We ran r2SCAN+rVV10 on rhombohedral Br12FeZr6 [R-3] (remark: the magnetic order is undecided) and found that its maximum local moment m_max is 0.77 μB, its magnetic polarization J is 0.04 T, its Fermi-level spin polarization magnitude is 73 % and its energy of the lowest non-ferromagnetic order relative to the ferromagnetic state is 3 meV per magnetic atom.

When Y2RuPd [P4/mmm] is calculated with DFT-r2SCAN, the shear modulus of elasticity is 45 GPa and the Young's modulus of elasticity is 119 GPa.

When Ba3SrO4 [R-3m] is calculated with DFT-r2SCAN, the net magnetization is 0.00 μB per atom.

We ran DFT-HSE06 on cubic S6Sc3Y [Ia-3] and found that its computed minimum direct band gap is 2.56 eV and its computed band gap in the presence of spin-orbit coupling is 2.54 eV.

When tetragonal ordered Sn0.25Ge0.25Si0.5 [I-42d] is calculated with DFT-HSE06, the computed minimum direct band gap is 1.19 eV and the computed band gap in the presence of spin-orbit coupling is 0.96 eV.

We ran DFT-r2SCAN on tetragonal GaKTe2 [I4/mcm] and found that its computed VBM–CBM gap is 1.01 eV.

We ran DFT-r2SCAN on Mo2TcGe3Si3 [Pnma] and found that its net magnetization is 0.00 μB per atom.

We ran DFT-r2SCAN on monoclinic B2Be8Cl5F17 [Pm] and found that its E_f is -2.97 eV atom⁻¹.